Computed values

Task: estimate the r2SCAN result for hexagonal TlV₃O₆(SeO₃)₂ [P6₃, #173].
Answer: theoretical energy gap 2.84 eV

Q: What does r²SCAN+U+rVV10 give for triclinic CsYFe₂Cl₈ [P1̄, #2]?
A: The theoretical energy gap is 2.99 eV.

Task: estimate the HSE06 result for monoclinic Cs₇Cu₆F₁₉ [P2₁/c, #14].
Answer: theoretical energy gap 4.67 eV

Q: What does r2SCAN give for NaBi3O2(AsO4)2 [P1]?
A: The theoretical energy gap is 3.23 eV.